Calculated properties

| Formula | Space group | Theory | Hole mass (harmonic mean over directions) [m_e] |
|---|---|---|---|
| rubidium silver gold sulfide RbAg₂AuS₂ | C2/m | LDA | 0.514 |